First-principles data

Ta5W4Co [P4/mmm] by PET-OMat-S (machine-learned potential) → E_f -0.09 eV per atom